Calculated properties

Crystal	System	Method	Remark	Kinetic energy of the reflected xenon atom [eV]	Retained energy fraction of reflected Xe [%]	Angle of emergence of the backscattered Xe from the normal [deg]	Change in flight direction of the Xe projectile on reflection [deg]
uncovered Pt(111) substrate	one impact of a neutral 6.8 eV Xe atom, incident at 30° from the normal, on a line that passes 0.85 Å from Pt at the top and 1.93 Å from Pt at the top, slab at 0 K	r²SCAN molecular dynamics	not checked against measurements; one trajectory, not a mean	2.48	36.4	36	116